Simulation summary

Within MACE-MPA-0 (machine-learned potential), orthorhombic Mg3SSeTe (Imm2) is found to have a mean atomic volume of 28.1 Å³ per atom.
Within optB88-vdW, tetragonal CsMgAs (P4/nmm) is found to have a mean atomic volume of 30.8 Å³ per atom.